Calculations on FeRh4In5 [P4/mmm] with MACE-MPA-0 (machine-learned potential) (remark: without LO-TO splitting) yield a highest Γ-point phonon frequency of 175 cm⁻¹. With PET-OMat-S (machine-learned potential), we obtain for NaMnSb2 [P4/nmm] an E_f of -0.03 eV per atom. With PET-OMat-S (machine-learned potential), we obtain for Zr2CoGe [P21/m] (-1% biaxial strain in the (010) plane) an E(ε) − E(0) of 1.538 meV per atom and an avg. in-plane stress (+ = tension) of -1.413 GPa. With optB86b-vdW, we obtain for C12H11Cl3CoN6 [P-1] (at 2 GPa) a theoretical energy band gap of 0.95 eV.